LiPt3Sn2 in P-3m1 by r2SCAN -> volumetric mass density 13.57 g/cm^3, energy above the lowest-energy combination of other phases 73 meV/atom, cohesive energy per atom 4.77 eV/atom, DOS(E_F) 0.25 per eV per atom
Mg3V2Al18 in Fd-3m by r2SCAN -> volumetric mass density 2.89 g/cm^3, energy above the lowest-energy combination of other phases -33 meV/atom, cohesive energy per atom 3.60 eV/atom, DOS(E_F) 0.40 per eV per atom
NbHfB4 in Immm, orthorhombic by r2SCAN -> volumetric mass density 9.13 g/cm^3, energy above the lowest-energy combination of other phases -4 meV/atom, cohesive energy per atom 7.18 eV/atom, DOS(E_F) 0.23 per eV per atom
Ga2S3 in Cm, monoclinic by r2SCAN -> volumetric mass density 3.55 g/cm^3, cohesive energy per atom 3.70 eV/atom [lab value: Ga2S3 (Cc): cohesive energy = 3.92 eV per atom (heats of formation); Ga2S3 (β): density = 3.63 g/cm³ (300 K)]